Computed values

According to r2SCAN+U, U2O2Cl4F in Cmmm, No. 65 has a net magnetic moment μ of 0.00 Bohr magnetons per atom.
At the r2SCAN+U level, CuCo11O16 in P2/m, No. 10 shows a NN Co–O separation of 1.91 Å and a NN Cu–O separation of 1.97 Å.